Calculated properties

NaHS (sodium hydrogen sulfide) [Cmme] was studied in HLE17 (remark: doubtful), where its harmonic average of the effective mass of holes over crystal directions equals 1.783 m_0.

CdHLiSe [R-3m] (on the lattice of LiZnSeH) was studied in r²SCAN, where its harmonic average of the effective mass of holes over crystal directions equals 0.635 m_0.

Within rVV10, CH$_4$N$_2$O [P2$_1$2$_1$2] (at 2 GPa) (remark: doubtful) is found to have a harmonic average of the effective mass of holes over crystal directions of 3.684 m_0.

cotunnite (PbCl2) [Pnma] was studied in PBEsol, where its harmonic average of the effective mass of holes over crystal directions equals 1.653 m_0.

Within LDA, C10H12P2O4 [P-1] is found to have a harmonic average of the effective mass of holes over crystal directions of 2.128 m_0.

YOBr (yttrium oxybromide) [P4/nmm] was studied in vdW-DF-cx (remark: doubtful: it relaxed to a cell whose proportions differ from the given one's by over 8%), where its harmonic average of the effective mass of holes over crystal directions equals 1.138 m_0.

ordered Al$_{0.5}$Ga$_{0.5}$Se [Cm] was studied in r2SCAN+D3(BJ), where its harmonic average of the effective mass of holes over crystal directions equals 0.404 m_0.

the bismuth hafnium oxide Bi$_{12}$HfO$_{20}$ [I23] (+3.6% biaxial strain in the (001) plane, other dimensions held) was studied in PBEsol, where its harmonic average of the effective mass of holes over crystal directions equals 1.198 m_0, its energy difference ΔE with respect to the unstrained lattice equals 15.50 meV per atom and its average in-plane stress (tensile positive) equals 4.247 GPa.

Within r²SCAN, ordered Mg$_{0.2}$Zn$_{0.8}$S$_{0.2}$Te$_{0.8}$ [I-4m2] (+4.5% uniaxial strain along [110], other dimensions held) is found to have a harmonic average of the effective mass of holes over crystal directions of 0.298 m_0, an energy difference ΔE with respect to the unstrained lattice of 11.76 meV per atom and a uniaxial stress σ (positive in tension) of 3.069 GPa.

Within LDA, InBr (indium(I) bromide) [Pm-3m] is found to have a harmonic average of the effective mass of holes over crystal directions of 0.115 m_0.

Within optB88-vdW, B$_4$CCl$_6$O [R3m] (at 1 GPa) (remark: doubtful) is found to have a harmonic average of the effective mass of holes over crystal directions of 6.219 m_0.

Within r²SCAN, ordered Hf$_{0.5}$Zr$_{0.5}$Mo$_2$O$_8$ [C2/m] (+2% uniaxial strain along [100]) (remark: doubtful) is found to have a harmonic average of the effective mass of holes over crystal directions of 2.529 m_0.

Within rSCAN, the lithium copper oxide LiCu$_7$O$_4$ [C2/m] (remark: doubtful) is found to have a harmonic average of the effective mass of holes over crystal directions of 0.529 m_0.

the indium aluminum phosphide InAl$_5$P$_6$ [C222] was studied in r2SCAN+D3(BJ), where its harmonic average of the effective mass of holes over crystal directions equals 0.358 m_0.

Within sX-LDA, C$_8$H$_{18}$N$_2$O$_4$ [C2/m] (remark: doubtful) is found to have a harmonic average of the effective mass of holes over crystal directions of 3.428 m_0.

Within r2SCAN+D3(BJ), C$_6$H$_{14}$N$_2$ [P2$_1$/c] (+2.25% biaxial strain in the (001) plane, other dimensions held) (remark: doubtful) is found to have a harmonic average of the effective mass of holes over crystal directions of 2.378 m_0.

the strontium tin hafnium oxide SrSnHf$_2$O$_6$ [R3] was studied in v2-sregTM, where its harmonic average of the effective mass of holes over crystal directions equals 1.166 m_0.

Within PBEsol, BaAg2TiTeS2Se [P1] is found to have a harmonic average of the effective mass of holes over crystal directions of 0.652 m_0.

Within r²SCAN, AgAlGeS$_4$ [I-4] (+1% uniaxial strain along [001]) is found to have a harmonic average of the effective mass of holes over crystal directions of 1.292 m_0, a median photon energy of the optical transitions of 6.450 eV, an energy difference ΔE with respect to the unstrained lattice of 0.159 meV per atom and a uniaxial stress σ (positive in tension) of 0.275 GPa.

BaRhO6Br [P312] was studied in r²SCAN, where its harmonic average of the effective mass of holes over crystal directions equals 2.153 m_0, its polycrystalline shear modulus in the Voigt-Reuss-Hill approximation equals 43.25 GPa, its isotropic Young's modulus in the Voigt–Reuss–Hill (VRH) scheme equals 113.7 GPa, its elastic stiffness constant C$_{11}$ equals 205.6 GPa and its elastic stiffness constant C$_{12}$ equals 101.0 GPa.

GeBi2Te4 [R-3m] (+2% biaxial strain in the (10-10) plane) was studied in LDA, where its harmonic average of the effective mass of holes over crystal directions equals 0.293 m_0.

Within mBEEF, the barium hafnium sulfide Ba$_2$HfS$_4$ [Pbam] is found to have a harmonic average of the effective mass of holes over crystal directions of 0.700 m_0.

Within r²SCAN, FGeH$_5$Rb$_2$ [I4mm] is found to have a harmonic average of the effective mass of holes over crystal directions of 1.278 m_0, a polycrystalline shear modulus in the Voigt-Reuss-Hill approximation of 9.31 GPa, an isotropic Young's modulus in the Voigt–Reuss–Hill (VRH) scheme of 23.95 GPa, an elastic stiffness constant C$_{11}$ of 36.23 GPa and an elastic stiffness constant C$_{12}$ of 12.61 GPa.

Within LDA, Mg2BeCd2HgS6 [Pm] is found to have a harmonic average of the effective mass of holes over crystal directions of 0.432 m_0.